The reaction O-H* + RuCpEt(CO)2 → O-RuEt(CO)2* + CpH (RuCpEt(CO)2 = dicarbonyl(cyclopentadienyl)(ethyl)ruthenium) on methyl-terminated amorphous SiO2 with residual OH (2.8 Si-CH3 and 1.4 OH per nm²), a model of SiOCH (1.45 nm² cell) was studied in ωB97M-V//r²SCAN+rVV10 (remark: r2SCAN+rVV10 missed its lab check on barriers; one patch of a glass that a learned potential made; the slab may have a lower form), where its activation barrier from the adsorbed state equals 1.60 eV and its apparent activation energy relative to the separated reactants equals 0.83 eV.